Simulation summary

r2SCAN predicts that tetragonal AlAg$_3$Ba$_2$Ge$_4$ (space group P-4m2, no. 115) has a reflectance (450 nm) of 49 %, a reflectance (550 nm) of 43 %, a reflectance (633 nm) of 42 % and a reflectance (650 nm) of 42 %.
r2SCAN+U gives orthorhombic PtMn$_2$BiO$_8$ (space group Cmmm, no. 65) a mean Bader charge (Bi) of 2.58 e, a mean Bader charge (Mn) of 1.97 e, a mean Bader charge (Pt) of 1.75 e and a mean Bader charge (O) of -1.03 e.
r2SCAN gives hcp Lu a plasma frequency of 3.61 eV, a rms Fermi velocity of 4.29 ×10⁵ m/s, a resistivity times mean free path of 16.5 ×10⁻¹⁶ Ω m², a lowest plasma frequency of 3.39 eV, a highest plasma frequency of 4.01 eV and a resistivity times mean free path along best axis of 13.1 ×10⁻¹⁶ Ω m².
r2SCAN predicts that monoclinic In$_3$Pd$_2$Sr$_4$ (space group C2/m, no. 12) has an interband ε2 (0.5 eV) of 73, an interband ε2 (0.75 eV) of 45, an interband ε2 (1 eV) of 34, an interband ε2 (1.25 eV) of 21, an interband ε2 (1.5 eV) of 21 and an interband ε2 (2 eV) of 11.
r2SCAN+U gives orthorhombic Al$_2$MnO$_4$ (space group Imma, no. 74) an electron mass (along a) of 0.36 m_e, an electron mass (along b) of 0.38 m_e and an electron mass (along c) of 0.39 m_e.
HSE06 gives monoclinic Ca$_2$CmNbO$_6$ (space group Pc, no. 7) a computed band gap of 4.93 eV.
r2SCAN predicts that cubic Sc$_6$YS$_8$ (space group Fm-3m, no. 225) has an electrons per atom (filled shells, Y 4d) of 2.1, an electrons per atom (filled shells, Sc 3d) of 1.9, an electrons per atom (filled shells, S 3p) of 4.8 and a band centre from the Fermi level (filled shells, S 3p) of -5.06 eV.
r2SCAN + spin-orbit coupling gives monoclinic C$_{12}$H$_4$Br$_4$O$_2$ (space group P2$_1$/c, no. 14) a valence spin splitting of 0.00 meV, a valence spin splitting coefficient α of 0.00 eV Å, a conduction spin splitting of 0.00 meV and a conduction spin splitting coefficient α of 0.00 eV Å.